DFT results

| Compound | Space group | Case | Functional | Remark | Result |
|---|---|---|---|---|---|
| monoclinic BiSb7Te12 | C2/m, monoclinic | - | r2SCAN+rVV10 | - | area-normalized exfoliation energy 19.9 meV Å⁻² |
| orthorhombic AsPrTe(101) slab | Pnma, orthorhombic | - | DFT (r2SCAN) | 4f levels left out | ionization potential 4.20 eV |
| orthorhombic Al2O5Sr2 | Ima2, orthorhombic | - | hybrid DFT (HSE06) | - | mean atomic volume 12.4 Å³ per atom |
| trigonal In2Mg2S3Se2 | P-3m1, trigonal | - | hybrid DFT (HSE06) | - | mean atomic volume 25.0 Å³ per atom |
| monoclinic BeGa2O4 | P21/m, monoclinic | - | DFT (r2SCAN) | - | mean atomic volume 11.2 Å³ per atom |
| alpha-lanthanum metaborate | - | - | DFT (r2SCAN) | - | STH level depth 1.94 eV; self-trapping energy for holes 0.64 eV; O-centered hole polaron level depth 1.94 eV |
| orthorhombic Ba3O4Zn | Pnma, orthorhombic | - | DFT (r2SCAN) | - | equilibrium crystal shape (ECS) flatness 1.026; elongation ratio of the Wulff shape 1.11; sphericity of the equilibrium crystal shape 0.92; energy of formation of a 5 nm nanocrystal -2.367 eV/atom |
| monoclinic BiO32P8Sb7 | Cm, monoclinic | - | rev-vdW-DF2 | - | mean atomic volume 13.7 Å³ per atom |
| tetragonal zirconium germanate | I41/a, tetragonal | - | hybrid DFT (HSE06) | - | calculated electronic band gap 5.78 eV |
| orthorhombic HfN4Zr2 | Pnma, orthorhombic | - | hybrid DFT (HSE06) | - | calculated electronic band gap 1.11 eV |
| cubic CGaSm3 | Pm-3m, cubic | - | DFT (r2SCAN) | 4f levels left out | calculated electronic band gap 0.00 eV |
| tetragonal BaCoLa2O5 | P4/mbm, tetragonal | - | DFT (r2SCAN) | - | net spin moment 0.33 μ_B/atom |
| ilmenite-type ZnTiO3 | R-3 | (10-14) surface, against: water | HSE06, as a correction to r2SCAN+rVV10 | - | HSE06 ionization potential 8.31 eV; EA (HSE06) 3.54 eV |
| rhombohedral IrO12Sc6 | R-3, rhombohedral | start: r²SCAN | G₀W₀@r2SCAN | - | r2SCAN+G0W0 band gap 1.88 eV; G0W0/r2SCAN lowest spin-allowed direct bandgap 1.90 eV; CBM exchange splitting ΔEex (G₀W₀/r²SCAN) 0.00 eV; VBM spin splitting from G0W0 with an r2SCAN starting point 0.00 eV |
| TbPt7Ge2 | I4/mmm | - | DFT (r2SCAN) | - | shear modulus of elasticity 63 GPa; elastic modulus 170 GPa |
| GaTaO3 | C2/m | - | DFT (r2SCAN) | - | mean atomic volume 17.1 Å³ per atom |
| tetragonal AuBi2La | P4/nmm, tetragonal | - | r2SCAN+rVV10 | - | bulk elastic modulus 66 GPa |
| Sr3Si2As4 | C2/c | - | an optimally tuned hybrid (PBE-based, with a spin-orbit correction) | - | calculated lowest direct band gap minus fundamental band gap from the optimally tuned hybrid 0.00 eV |
| orthorhombic Gd3NSe3 | Pnma, orthorhombic | - | DFT (r2SCAN) | - | ΔHf -2.09 eV/atom |
| ScAlO3 perovskite | Pnma | - | DD-r2SCANH | - | Eg^dir − Eg (DD-r2SCANH) 0.17 eV |
| chalcopyrite AGS(102) slab | I-42d, tetragonal | - | DFT (r2SCAN) | - | surface energy per unit area 0.50 J m⁻² |
| tetragonal Al6CaPt | P4/mmm, tetragonal | - | DFT (r2SCAN) | - | ΔHf -0.53 eV/atom |
| ZnGa2GeO6 | R3 | - | DFT (r2SCAN) | - | ΔHf -1.89 eV/atom |
| GaSiSe | R-3m | - | DFT (PBEsol) | - | net spin moment 0.00 μ_B/atom |